First-principles data

compound, symmetry, case, theory, remark, result
Ru(0001) surface with a 1/4 ML p(2×2) oxygen adlayer in hcp hollow sites, -, "O atom (bonded to 3 Ru of the surface) of reacted O3 (split into O (on Ru) and O2 (on Ru)), areal coverage of 0.99 per square nanometer", r2SCAN ΔSCF on r2SCAN+rVV10 geometries, not checked against measurements; other products may be lower, "O 1s binding energy shift relative to O bonded to O in gas-phase O₃, after adding the work function of the adsorbate-free surface -6.54 eV; initial-state (IS) contribution to the O 1s core-electron binding energy (CEBE) shift from O bound to another O atom in gaseous O₃, corrected by adding the adsorbate-free substrate's work function -1.32 eV; final-state part of ΔBE(O 1s) vs. O bonded to O in O₃(g) (work function Φ of the adsorbate-free surface added) -5.22 eV"
Si, No. 227, "interstitial silver at a coherent (111) twin boundary, defect charge of +1", PBEsol on rescaled r2SCAN geometries (VASP), not checked against measurements, "defect–fault interaction energy at the energetically preferred fault site, negative if attractive -0.187 eV"
complex-formation step [Au(H₂O)₂]⁺ + CH₂N₅⁻ → [Au(CH₂N₅)(H₂O)] + H₂O in aqueous medium, -, "ligand, in any protonation state: 5-aminotetrazolate", ωB97M-V/C-PCM//B3LYP-D4 with no outer waters, the same calculation in ωB97M-V/SMD missed its lab check, binding constant expressed as log10 K at 25 °C 18.0
gaseous SOF4, -, name: thionyl tetrafluoride, ωB97M-V//ωB97X-D3(BJ), -, positive-ion energy change on relaxing from the neutral's geometry -1.10 eV
"HfO₂:Ce (Pca2₁, Ce on 18.8% of cation sites)", -, "unstressed, one Hf₂₆Ce₆O₆₄ special quasi-random structure, single-domain, long axis labelled 1, positive 3 along the polarization relative to the fluorite parent phase", HSE06, not checked against measurements, elastic stiffness coefficient c11 (Voigt notation) 332 GPa; elastic stiffness coefficient c22 (Voigt notation) 405 GPa; elastic stiffness coefficient c33 (Voigt notation) 399 GPa; elastic stiffness coefficient c23 (Voigt notation) 141 GPa; elastic stiffness coefficient c13 (Voigt notation) 108 GPa; elastic stiffness coefficient c12 (Voigt notation) 139 GPa
the reaction CH3CH2CH2CH2* → CH3CH2CH2CH* + H* on Rh(111), -, -, rev-vdW-DF2, -, "C-H bond length in the transition state (breaking bond) 1.58 Å; absolute value of the transition-state imaginary frequency, frozen slab 752 cm^-1; net Bader charge of the adsorbate at the transition state -0.09 e; ZPVE correction to the forward barrier height -0.10 eV"
Ru2Al3, I4/mmm, "Al vacancy, site of multiplicity 4 and symmetry 4mm", PBEsol + dilute-defect thermodynamics with r2SCAN vibrations, the same calculation in r2SCAN missed its lab check on diffusion in compounds; uses lower magnetic states in which it wasn't relaxed, "base-10 logarithm of the equilibrium number of defects per lattice site at 400 °C in the stoichiometric compound -16.0; lg cd at thermal equilibrium, 400 °C, +0.2 at.% Al off stoichiometry, cd per lattice site -20.5; lg cd at thermal equilibrium, 400 °C, +0.2 at.% Ru off stoichiometry, cd per lattice site -11.4"
Sn on Mo's site in free-standing monolayer 2H-MoTe2, -, -, dielectric-dependent range-separated hybrid r2SCAN, a charge is only barely stable, most positive stable charge state 1 e; lower end of the range of stable charges -2 e
gas-phase DEA reaction S(O)H₂ + e⁻ → S(O)H + H⁻, -, -, r2SCAN-D4//ωB97X-D3(BJ), not checked against measurements, thermodynamic energy threshold E_thr at 0 K 1.62 eV
TiZrPb₂O₆, No. 160, "tungsten-for-lead substitution (W_Pb), lattice site of multiplicity 3 and Wyckoff letter a, bonded to 9 O, bond lengths averaging 2.77 Å", DD-RSH-CAM, "spin-orbit coupling matters here, and is left out; less sure for a partly filled d or f shell; a charge may not be stable", (4+/3+) transition level above the valence band 2.80 eV; (4+/3+) transition level below the conduction band 1.59 eV; (3+/2+) triple donor level above the valence band 2.98 eV; (3+/2+) triple donor level below the conduction band 1.41 eV
gas-phase ion-pair formation e⁻ + Hf(NMe2)(OH)2 → Hf(OH)2⁺ + NMe2⁻ + e⁻, -, -, CCSD(T)//ωB97X-D3(BJ), not checked against measurements, thermodynamic energy threshold E_thr at 0 K 9.92 eV
gaseous SnH2Cl, -, name: chlorodihydridotin, ωB97M-V//ωB97X-D3(BJ), -, positive-ion energy change on relaxing from the neutral's geometry -0.97 eV; energy of the relaxed anion relative to the anion at the neutral geometry -0.65 eV
TiB2, P6/mmm, Ni on Ti's site, r2SCAN, -, Ni Bader charge 0.43 e; atomic magnetic moment of nickel 0.0 μB; V_rel -0.7 Å^3; shortest Ni-B interatomic distance 2.22 Å
AlRu, No. 221, "isolated [100] nanowire with a diameter of 1.17 nm, made, 24 atoms per unit cell, composition Al₁₂Ru₁₂", r2SCAN, "magnetic here, unlike the bulk, perhaps spuriously; functionals differ widely on its moments", largest local magnetic moment on any atom 1.14 μB; min. on-site moment μ_min (negative if antiparallel to μ_max) -0.60 μB; sum of local magnetic moments per 24-atom cell 1.27 μB
"a-SiO₂ surface, OH coverage 4.1 nm⁻²", -, "reaction O-H* + O-Hf(C5H5)(NMe2)2* → (O)2Hf(C5H5)(NMe2)* + HNMe2 (later ligand exchange; following O-H* + HfCp(NMe2)3 → O-Hf(C5H5)(NMe2)2* + HNMe2; the grafted Hf is bonded to one O of the surface), lateral cell area of 1.45 nm²", rev-vdW-DF2//r2SCAN+rVV10, r2SCAN+rVV10 missed its lab check on barriers; one patch of a glass that a learned potential made, activation energy Ea 0.35 eV; barrier for the back reaction of the adsorbed products 0.71 eV; effective energy barrier including the desorption step (largest climb from any state to any later state) 0.50 eV
(2×1)-reconstructed Si₀.₅Ge₀.₅(100) surface with every dimer atom capped by a single Cl, -, "one impact of a neutral 50 eV Ar atom, incident along the normal, aimed at a point 0.1 Å from the middle of the widest gap between the top atoms, on a line that passes 1.85 Å from Ge 1.2 Å below the top and 0.23 Å from Ge 2.5 Å below the top, slab at 0 K, depths below the host's highest atom, negative above it", r2SCAN molecular dynamics, "one trajectory, not a mean", projectile dNN (t = 26.1 fs) 2.66 Å; projectile dNN (t = 30.4 fs) 2.27 Å; projectile dNN (t = 41.2 fs) 1.35 Å; projectile dNN (t = 88.1 fs) 3.04 Å; projectile dNN (t = 156.6 fs) 3.22 Å; projectile dNN (t = 201.6 fs) 4.11 Å